Simulation summary

P42/nmc-phase ZrO2 with 12.5% Y and 6.25% Ce cation substitution, compensated by vacancies on 3.12% of the O sites, unstressed, disorder represented by a single Zr26Y4Ce2O62 quasirandom cell | r²SCAN (remark: the same calculation in r2SCAN+rVV10 missed its lab check; the tetragonal cell is distorted, and is tetragonal only on average) | mean static permittivity (at fixed strain) 37.3 | lowest principal static permittivity (at fixed strain) 26.7 | middle principal static permittivity (at fixed strain) 35.3 | highest principal static permittivity (at fixed strain) 50.0
rock-salt magnesium oxide, B atom occupying a Mg lattice site, 1×10²⁰ cm⁻³ neutral defects, each with 1 unpaired electron and boron relaxed off-center | PBEsol (partly with r2SCAN force constants) + T-matrix and Boltzmann transport (remark: the same calculation in r2SCAN missed its lab check; leaves out scattering by the defect's spin or reorientation) | mean phonon-defect scattering rate from the force-constant change alone (2 THz) 0.71 ns⁻¹ | mean phonon-defect scattering rate from the force-constant change alone (3 THz) 3.9 ns⁻¹ | mean phonon-defect scattering rate from the force-constant change alone (4 THz) 15 ns⁻¹ | mean phonon-defect scattering rate from the force-constant change alone (6 THz) 190 ns⁻¹ | mean phonon-defect scattering rate from the force-constant change alone (8 THz) 150 ns⁻¹ | mean phonon-defect scattering rate from the force-constant change alone (12 THz) 200 ns⁻¹
Cu (Fm-3m), Ni migration by the vacancy mechanism, on Cu's site, paired with a vacancy of Cu | RPBE on r2SCAN geometries (remark: the same calculation in r2SCAN missed its lab check on differences between solutes) | activation energy of diffusion with equilibrium vacancies 1.95 eV | activation energy of diffusion at a fixed vacancy concentration 0.99 eV
bare Mo(110), ordered monolayer of the thiol C6H5F9S (R-SH → RS* + ½ H2, R = 1H,1H,2H,2H-perfluorohexyl), 2.86 molecules per nm², 1 per cell | optB88-vdW on rev-vdW-DF2 geometries (remark: not checked against measurements; noisy by about 0.05 eV) | work function of the uncoated surface 4.84 eV
surface reaction SiI2CH3_ads → CH3_ads + SiI2_ads on TaSi2(10-12), Si termination | rev-vdW-DF2 | C-Si distance in the transition state (breaking bond) 2.23 Å | magnitude of the transition state's imaginary frequency (rigid slab) 195 cm-1 | net Bader charge on the adsorbate in the transition state -0.49 e | zero-point correction to the forward barrier -0.03 eV
interstitial H in the near-interface region of the Al2O3/Al0.25Ga0.75N(0001) system, 5.0 Å into the Al0.25Ga0.75N from interface 2, the N face, (000-1), of Al0.25Ga0.75N against Al2O3, bonded to 1 Ga + 1 N at charge +1, bonded to 1 Al + 2 Ga at charge -1 | HSE06 (remark: one site in one model; one charge is only metastable; this method missed its lab check) | transition level above valence band of Al0.25Ga0.75N (+1/0) 3.74 eV | transition level below conduction band of Al0.25Ga0.75N (+1/0) -0.03 eV | transition level above valence band of amorphous Al2O3 (+1/0) 4.79 eV | transition level below conduction band of amorphous Al2O3 (+1/0) 0.65 eV
Ge (Fd-3m) doped with 0.463 at.% substitutional C (2.0×10²⁰ cm⁻³), periodic dopants in the neutral charge state, undoped r2SCAN lattice vectors, spin-orbit effects omitted, bottom of the conduction band taken at L | LAK on r2SCAN geometries (remark: not checked against measurements) | shift of the valence band edge on doping (aligned at the host's cores) -0.006 eV | spectral weight kept by the valence band edge 99 % | share of the valence band edge on C 0.4 % | shift of the conduction band edge on doping (aligned at the host's cores) -0.036 eV | spectral weight kept by the conduction band edge 96 % | share of the conduction band edge on C 0.9 %
(-111) face of Hf0.5Zr0.5O2 in the monoclinic P21/c phase, bare, lowest termination found | r2SCAN+rVV10 (remark: not checked against measurements) | surface energy 1.43 J/m²
neutral Mg atom in vacuum, most stable of the spin-unrestricted solutions obtained | scalar-relativistic r2SCAN | net number of unpaired spins 0.00 | highest occupied orbital energy -4.82 eV
OsAl (Pm-3m, no. 221), F at a vacancy trap on the Al sublattice | RPBE on rescaled r2SCAN geometries (remark: not checked against measurements; the lone vacancy reconstructs, with one Os atom moved from its own site to a site of Al) | log10 of the vacancies per host atom needed to trap half of the F (100 °C) -43.5 | log10 of the vacancies per host atom needed to trap half of the F (400 °C) -24.4 | log10 of the vacancies per host atom needed to trap half of the F (800 °C) -15.5
P42/nmc-phase Hf0.5Zr0.5O2 with 3.12% La and 3.12% Gd cation substitution, compensated by vacancies on 1.56% of the O sites, unstressed, disorder represented by a single Hf15Zr15LaGdO63 quasirandom cell | r²SCAN (remark: the same calculation in r2SCAN+rVV10 missed its lab check; the tetragonal cell is distorted, and is tetragonal only on average; the cell is held, and may deform if free; linear only in small fields) | mean static permittivity (at fixed strain) 43.8 | lowest principal static permittivity (at fixed strain) 21.6 | middle principal static permittivity (at fixed strain) 44.4 | highest principal static permittivity (at fixed strain) 65.5
bare NiSi(010), in the setting Pnma, whose b is the shortest axis, F atom (in C4F5; bonded to C; F-C 1.42 Å; one of 4 alike) of reacted hexafluorobutadiene (split into C4F5 (on Ni and Si) and F (on Si)), coverage 0.89 per nm² | PBEsol ΔSCF on r2SCAN+rVV10 geometries (remark: its lab check passed, but had no case like this; the thin slab distorts; the surface is metastable, as it has a lower form; other products may be lower) | core-level F 1s binding energy (from the Fermi level, calibrated to one measured line) 685.78 eV
a-InGaZnO4, Zn atom (neighbours O at 1.92, 1.96 and 2.01 Å; H at 1.74 Å; nearest metal In at 3.09 Å; 1.74 Å from the defect) at an O vacancy holding one H (charge +1; as H on metal; the missing O was bonded to 3 In and 1 Zn; nearest metals Zn at 1.9 Å, In at 2.0 Å, In at 2.4 Å, In at 2.4 Å and Ga at 3.5 Å) | HSE06 ΔSCF on r2SCAN geometries (remark: not checked against measurements; a learned potential made the glass; without the cell's charged background, about 0.2 eV higher per unit of positive charge) | core-level Zn 2p binding-energy shift (relative to its element's mean in the defect-free film) 1.17 eV
Si(100)-(2×1):H with one H per dimer atom, reaction Si-H* + TiBr4 → Si-Br* + TiHBr3, cell footprint 1.18 nm², gas pressure set to 10 Pa | transition-state theory on HSE06-D3(BJ)//r2SCAN+rVV10 (remark: r2SCAN+rVV10 missed its lab check on sticking probabilities) | Arrhenius activation energy of the reaction from the adsorbed state (250 °C) 0.91 eV | log10 of the rate constant of the reaction from the adsorbed state in s⁻¹ (250 °C) 3.3 | log10 of the reverse rate constant in s⁻¹ (250 °C) 11.0 | log10 of the reaction probability per collision (250 °C) -8.1
a 6-atom Ir cluster on Rh(111), lowest form found, unreacted with the surface | r2SCAN+rVV10 (remark: this method missed its lab check; a larger cell may hold a lower, longer shape; the program warned about an electronic state; the slab's magnetism may be an artefact) | binding energy per atom against isolated adatoms (positive if bound) 1.21 eV | energy to detach one atom as an isolated adatom 1.97 eV | energy per atom relative to the bulk metal 1.21 eV | binding energy per atom against free atoms (positive if bound) 6.36 eV | energy to split into adsorbed clusters of 4 and 2 atoms 2.66 eV | energy to split into adsorbed clusters of 3 and 3 atoms 2.83 eV
HfSiO4 (hafnium silicate) (I41/amd, no. 141), interstitial B, growth conditions chosen to minimise the dopant's formation energy, B chemical potential -0.15 eV referenced to the element | r2SCAN with HSE06 band edges (remark: a lower state may be missing; not checked against measurements) | formation energy with Fermi level at valence band top (charge +1) 0.80 eV | formation energy with Fermi level at valence band top (charge 0) 6.38 eV | formation energy with Fermi level at valence band top (charge -1) 10.90 eV | formation energy with Fermi level at valence band top (charge -2) 16.72 eV | formation energy with Fermi level at valence band top (charge -3) 22.58 eV